* (010)-oriented CrAlB3 surface [Cm], t_film = 8.8 Å: DFT (PBE) (remark: doubtful) density of states within about 0.2 eV of the Fermi level 0.403 states/eV per atom
* (110)-oriented CoAuZn2 surface [P4/mmm], t_film = 6.6 Å: DFT (PBE) density of states within about 0.2 eV of the Fermi level 0.936 states/eV per atom, spin polarisation near the Fermi level -56.82 %, largest spin moment on one atom 1.083 μB
* (100)-oriented RuCoNiSi6 surface [Imm2], t_film = 5.7 Å: DFT (r2SCAN) density of states within about 0.2 eV of the Fermi level 0.358 states/eV per atom
* chromium monoboride, (001) thin film, about 7 Å thick, with tungsten in place of the outermost chromium: DFT (PBE) (remark: doubtful) density of states within about 0.2 eV of the Fermi level 0.790 states/eV per atom
* (11-20)-oriented Cs2GeCS surface [P-6m2], t_film = 5.3 Å: DFT (PBEsol) (remark: doubtful) density of states within about 0.2 eV of the Fermi level 1.044 states/eV per atom
* Ti2CN [P4/mmm]: DFT (PBE) density of states within about 0.2 eV of the Fermi level 0.309 states/eV per atom, mean Fermi velocity 6.089 10⁵ m/s
* (10-11)-oriented tin triphosphide surface [R-3m], t_film = 16.3 Å: DFT (PBEsol) density of states within about 0.2 eV of the Fermi level 0.196 states/eV per atom
* (11-20)-oriented TiMoN2 surface [P-6m2], t_film = 8.6 Å: DFT (PBE) density of states within about 0.2 eV of the Fermi level 0.655 states/eV per atom
* TiSi2, (001) film, about 8 Å thick: DFT (r2SCAN) density of states within about 0.2 eV of the Fermi level 0.711 states/eV per atom
* (100)-oriented Fe2CoNi surface [I4/mmm], t_film = 3.6 Å: DFT (PBE) density of states within about 0.2 eV of the Fermi level 1.270 states/eV per atom, spin polarisation near the Fermi level -72.96 %, largest spin moment on one atom 2.967 μB
* (110)-oriented CoAl3 surface [P4/mmm], t_film = 5.8 Å: DFT (PBEsol) (remark: doubtful) density of states within about 0.2 eV of the Fermi level 0.761 states/eV per atom
* (100)-oriented PdNiGeSi surface [Pmn2_1], t_film = 5.2 Å: rSCAN density of states within about 0.2 eV of the Fermi level 0.417 states/eV per atom